DFT results

According to PET-OMat-S (machine-learned potential), ordered In0.5Ga0.5As (P3m1) (-1% biaxial strain parallel to (0001)) has a volume of 26.3 Å³/atom.